Simulation summary

WC run on rutile-type silica (remark: doubtful: it includes the strain energy of another functional's geometry) finished: energy relative to the C2221 phase = 77.46 meV per atom
PBE run on rutile tin dioxide finished: energy relative to the C2221 phase = -348.0 meV per atom